First-principles data

Calculations on HfSe3Sn (space group P21/m) with rVV10 yield a bulk modulus of 32 GPa.

Calculations on As2Au3H3La3P (space group R3) with PET-OMat-S+D3(BJ) (machine-learned potential) yield a bulk modulus of 88 GPa.

Calculations on CoFeMn2 (space group I-4m2) with SevenNet-0 (machine-learned potential) yield a bulk modulus of 194 GPa.

With r2SCAN, we obtain for CdMgS2 (space group Cm) a bulk modulus of 61 GPa.

With PBEsol, we obtain for Co2Fe6Mn (space group R-3) a bulk modulus of 213 GPa.

Calculations on RbNa2Au3BiSb (space group R3m) with SevenNet-l3i5+D3(BJ) (machine-learned potential) yield a bulk modulus of 28 GPa.

With r2SCAN, we obtain for Mg3CdS4 (space group P-43m) a bulk modulus of 60 GPa.

Calculations on Cd2Cu2MgPtY3 (space group Amm2) with PET-OMat-S (machine-learned potential) yield a bulk modulus of 72 GPa.

Calculations on Al4Ga2Pd3Ru3 (space group C2/m) with PET-OMAD-S (machine-learned potential) yield a bulk modulus of 178 GPa.

With PET-MAD-S 1.6 (machine-learned potential), we obtain for Ge2Mg2S2SeTe (space group Cm) a bulk modulus of 47 GPa.

With MACE-MPA-0 (machine-learned potential), we obtain for Ba2S4V (space group I4/mmm) a bulk modulus of 58 GPa.

With PBEsol, we obtain for FeHf2Mn3 (space group P63/mmc) a bulk modulus of 176 GPa.